Computed values

Al (aluminum) [Fm-3m], Ir randomly substituted for Al, 2.9 per 100 lattice sites by LDA on PBEsol geometries => electronic density of states at the Fermi energy, N(E_F) 0.39 states/(eV atom)
Ti (titanium) [P63/mmc], self-supporting film (orientation (10-11), thickness 0.67 nm), 6 atomic layers, both faces Ti-terminated and cut 0.37 Å above the next layer by PBEsol on rescaled r2SCAN geometries (remark: functionals differ widely on its moments) => electronic density of states at the Fermi energy, N(E_F) 1.81 states/(eV atom)
Rh [Fm-3m], randomly placed Re atoms on Rh sites, 2.9 per 100 lattice sites by LDA on PBEsol geometries => electronic density of states at the Fermi energy, N(E_F) 1.2 states/(eV atom)